DFT results

AgAuCuSn (space group P2_1/m) | PBEsol | bulk modulus: 108 GPa
Li3Al2GaS6 (space group Cm) | PBEsol | bulk modulus: 63 GPa
Ag2Sn2Si3GeTe8 (space group C2/m) | SevenNet-l3i5 (machine-learned potential) | bulk modulus: 43 GPa
SrNiZnGe2 (space group F222) | r2SCAN | bulk modulus: 79 GPa